DFT results

Compound  Space group  Case  Method  Maximum local spin moment [μ_B]
Zr₂V₂S₇Se  Cm  using the Zr₂Sn₂S₇Se cell parameters  EV93  1.358
HfZr₂VN₄  Cm  +1.5% axial strain in the [100] direction  HISS  2.052